Simulation summary

## Cu3AsS4 in P-43m, +0.8% biaxial strain in the (001) plane
r2SCAN results
remark: without LO-TO splitting
top optical phonon: 323 cm-1

## Mg2ZnS3 in No. 164
B3LYP results
computed band gap: 3.00 eV